Computed values

amorphous InZnO_x (In/Zn = 1/5), Zn atom (with a share of the trapped electrons; neighbours O at 1.97, 2.04 and 2.10 Å; nearest metal Zn at 2.58 Å; 1.64 Å from the defect) at an O vacancy with one H 2.2 Å away (charge -1; as H on metal; the missing O was bonded to 4 Zn; the metals nearest to the vacant site are Zn at 1.6 Å, Zn at 1.6 Å, Zn at 1.9 Å, Zn at 2.3 Å and Zn at 3.4 Å) / r2SCAN ΔSCF (remark: not checked against measurements; a learned potential made the glass; it may ionize in a larger cell; metals trap two of the electrons, and in HSE06 such forms are almost never as stable as charge +1; without the cell's charged background, about 0.2 eV higher per unit of positive charge) / XPS chemical shift ΔE_b of the Zn 2p level relative to its mean in the defect-free film: -0.09 eV
low-density a-InGaZnO4 (ρ = 5.53 g/cm³), Zn atom (neighbours O at 1.94, 1.97, 1.99 and 2.10 Å; nearest metal Zn at 2.93 Å; 3.66 Å from the defect) at interstitial H (charge +1; as a hydroxyl; nearest metals Ga at 2.3 Å, Zn at 2.3 Å, Zn at 2.7 Å, Ga at 2.8 Å and In at 3.0 Å) / HSE06 ΔSCF on r2SCAN geometries (remark: not checked against measurements; a learned potential made the glass; without the cell's charged background, about 0.2 eV higher per unit of positive charge) / XPS chemical shift ΔE_b of the Zn 2p level relative to its mean in the defect-free film: 0.59 eV
non-crystalline In–Ga–Zn oxide with [In]:[Ga]:[Zn] = 1:1:2, Zn atom (neighbours O at 1.90, 1.95 and 1.96 Å; H at 1.71 Å; nearest metal Ga at 2.85 Å; 1.71 Å from the defect) at interstitial H (charge -1; as H on metal; nearest metals Zn at 1.7 Å, Ga at 1.7 Å, Zn at 2.6 Å, Ga at 3.2 Å and In at 3.3 Å) / HSE06 ΔSCF on r2SCAN geometries (remark: not checked against measurements; a learned potential made the glass; usually not the lowest form at this charge; includes a lasting rearrangement of the glass; without the cell's charged background, about 0.2 eV higher per unit of positive charge) / XPS chemical shift ΔE_b of the Zn 2p level relative to its mean in the defect-free film: -0.21 eV
amorphous InZnO_x (In/Zn = 1/3), Zn atom (neighbours O at 1.95, 1.98 and 2.05 Å; H at 1.70 Å; nearest metal In at 3.03 Å; 1.7 Å from the defect) at an O vacancy holding one H (charge -1; as H on metal; the missing O was bonded to 1 In and 3 Zn; nearest metals Zn at 1.5 Å, Zn at 1.9 Å, In at 2.2 Å, Zn at 2.7 Å and Zn at 2.9 Å) / r2SCAN ΔSCF (remark: not checked against measurements; a learned potential made the glass; it may ionize in a larger cell; metals trap two of the electrons, and in HSE06 such forms are almost never as stable as charge +1; without the cell's charged background, about 0.2 eV higher per unit of positive charge) / XPS chemical shift ΔE_b of the Zn 2p level relative to its mean in the defect-free film: 0.11 eV
non-crystalline In–Ga–Zn oxide with [In]:[Ga]:[Zn] = 5:1:6, Zn atom (neighbours O at 1.90, 1.96, 1.98 and 1.98 Å; nearest metal In at 3.06 Å; 2.43 Å from the defect) at interstitial H (charge +1; as a hydroxyl; nearest metals Zn at 2.4 Å, Zn at 2.4 Å, In at 2.6 Å, Ga at 2.7 Å and In at 2.9 Å) / LAK ΔSCF on r2SCAN geometries (remark: not checked against measurements; a learned potential made the glass; without the cell's charged background, about 0.2 eV higher per unit of positive charge) / XPS chemical shift ΔE_b of the Zn 2p level relative to its mean in the defect-free film: 0.29 eV
non-crystalline In–Ga–Zn oxide with [In]:[Ga]:[Zn] = 1:1:4, Zn atom (neighbours O at 1.91, 1.98, 2.07, 2.07 and 2.19 Å; nearest metal Zn at 2.83 Å), defect-free, quenched sample 6 / r2SCAN ΔSCF (remark: not checked against measurements; a learned potential made the glass) / XPS chemical shift ΔE_b of the Zn 2p level relative to its mean in the defect-free film: -0.55 eV
non-crystalline In–Ga–Zn oxide with [In]:[Ga]:[Zn] = 2:1:3, Zn atom (neighbours O at 1.98, 1.99 and 2.00 Å; H at 1.61 Å; nearest metal Zn at 2.71 Å; 1.61 Å from the defect) at interstitial H (charge -1; as H on metal; nearest metals Zn at 1.6 Å, In at 1.9 Å, In at 3.1 Å, In at 3.3 Å and Zn at 3.5 Å) / LAK ΔSCF on r2SCAN geometries (remark: not checked against measurements; a learned potential made the glass; usually not the lowest form at this charge; without the cell's charged background, about 0.2 eV higher per unit of positive charge) / XPS chemical shift ΔE_b of the Zn 2p level relative to its mean in the defect-free film: 0.09 eV
amorphous GaZnO_x (Ga/Zn = 1/5), Zn atom (with a share of the trapped electrons; neighbours O at 1.99, 2.00 and 2.19 Å; nearest metal Ga at 2.44 Å; 1.75 Å from the defect) at an O vacancy (charge 0; the missing O was bonded to 1 Ga and 3 Zn; nearest metals Ga at 1.6 Å, Zn at 1.7 Å, Zn at 2.6 Å, Zn at 2.8 Å and Ga at 3.2 Å) / r2SCAN ΔSCF (remark: not checked against measurements; a learned potential made the glass) / XPS chemical shift ΔE_b of the Zn 2p level relative to its mean in the defect-free film: 0.10 eV